DFT results

transition-state theory on optB88-vdW//r2SCAN+rVV10 predicts that the reaction [C4H9S]* + Hf(MeCp)2Me2 → Me* + [C4H9S]Hf(MeCp)2Me (Hf(MeCp)2Me2 = dimethylbis(methylcyclopentadienyl)hafnium) at a full inhibitor layer of butanethiol (bound by BuSH → C4H9S* + ½ H2; 6.1 per nm²) on bare tungsten(110) (1.48 nm² periodic slab, gas held at 10 Pa) (remark: not checked against measurements; a structure isn't fully relaxed; an inhibitor lifts off the surface, over an unknown barrier; from a constrained structure, not a true saddle; the final products' energy is unknown; with estimated vibrations) has a log10 of the site-normalised net rate (s⁻¹) at 150 °C, parallel reactions not considered of -51.6, a log10 of the site-normalised net rate (s⁻¹) at 250 °C, parallel reactions not considered of -42.3 and a log10 of the site-normalised net rate (s⁻¹) at 350 °C, parallel reactions not considered of -36.0.